According to DFT (r2SCAN), the N interstitial (Nᵢ) in silicon (Si) (charge +1, C2v symmetry, local vibrational mode: the 2nd highest of 2) has a change in harmonic vibrational frequency on ¹⁵N labelling of the ¹⁴N atom of the defect of -21.7 cm⁻¹.
At the DFT (r2SCAN) level, C replacing Si (CSi) in quartz (silica) [P3₂21, trigonal] (charge 0, C2 symmetry, local vibrational mode: the 2nd highest of 6, in a phonon gap) (remark: its lab check passed, but had no case like this) shows a ¹²C→¹³C isotope shift of the harmonic frequency for the defect's C atom of -11.4 cm⁻¹.
At the DFT (r2SCAN) level, the Sn–H complex (Sn_Hf–Hᵢ) in monoclinic hafnium oxide [P2₁/c, monoclinic] (charge +1, C1 symmetry, local vibrational mode: the 2nd highest of 2, a bend or wag of H across its bond to O) shows a ¹⁶O → ¹⁸O isotope shift of the harmonic frequency for an O atom 0.98 Å from the defect H atom of -3.1 cm⁻¹.
At the DFT (r2SCAN) level, the C–Ti complex (CSi–TiSi) in beta-silicon nitride [P6₃/m, hexagonal] (charge 0, Cs symmetry, local vibrational mode: the highest of 2, in a phonon gap) (remark: its lab check passed, but had no case like this; may lie within the host's longitudinal optical band) shows a ¹²C→¹³C isotope shift of the harmonic frequency for the defect's C atom of -7.5 cm⁻¹ and a harmonic ¹⁴N → ¹⁵N isotope shift for an N atom 1.47 Å from the defect C atom of -5.2 cm⁻¹.
At the DFT (r2SCAN) level, the N interstitial (Nᵢ) in 4H-silicon carbide [P6₃mc, hexagonal] (4H polytype, charge +1, C1 but nearly Cs symmetry, local vibrational mode: the 2nd highest of 3, mostly of atoms other than the defect's N) (remark: may lie within the host's longitudinal optical band) shows an isotopic shift Δω in the harmonic approximation (¹³C relative to ¹²C at a site 1.32 Å from the N of the defect) of -27.1 cm⁻¹.